[GGA-PBEsol] anti-CdI2-type Ti2O [P-3m1]: mean density of states in a window of roughly ±0.2 eV centred on E_F = 0.363 states/eV per atom
[GGA-PBEsol] InN, (11-20) thin film, slab thickness of about 7 Å: conduction band minimum below the vacuum level = 4.92 eV
[PBE+D3] InTe [No. 187], atomically thin sheet, 2L (remark: doubtful): conduction band minimum below the vacuum level = 4.02 eV
[MACE-MPA-0 (machine-learned potential)] ordered In0.5Ga0.25Al0.25N [No. 6], V_Ga⁰, pure-element reservoirs, 32-atom supercell: ΔE_f = 6.23 eV
[GGA-PBEsol] TiTaC2 [R-3m], Zr substituting for Ta, 1 in 7: energy of substitution = -0.14 eV
[GGA-PBE] ordered W0.75Mo0.25Si2 [No. 10]: lattice constant a = 4.546 Å, b-axis lattice constant = 4.561 Å, lattice constant c = 7.891 Å
[vdW-DF] orthorhombic GeS [Pnma] (remark: doubtful: it includes the strain energy of another functional's geometry): enthalpy of formation = -0.39 eV/atom [experiment: formation enthalpy -69 kJ/mol (298 K)]
[GGA-PBEsol] ordered Hf0.5Ti0.5IrSi2 [No. 6], Co_Ir (site 1 of 2), 1-in-8 replacement: mean density of states in a window of roughly ±0.4 eV centred on E_F = 0.532 states/eV per atom
[PET-OMat-S (machine-learned potential)] GaAlBAs3 [No. 156], Si_Ga, 1-in-9 replacement: energy of substitution = 0.57 eV
[GGA-PBE] Co, (111) thin film, about 8 Å thick, with nickel in place of the outermost cobalt: average distance from each atom to its closest neighbor = 2.469 Å, thickness t measured between outermost atomic centres = 6.016 Å, nearest-neighbour separation between a substitutional atom and the host film = 2.470 Å
[DFT-LDA] HfTiBN [No. 160] (remark: doubtful: it includes the strain energy of another functional's geometry): enthalpy of formation = -1.32 eV/atom
[GGA-PBEsol] Zr3MoC4 [No. 166], O_i⁰, simulation box of 32 atoms: mean density of states in a window of roughly ±0.4 eV centred on E_F = 0.254 states/eV per atom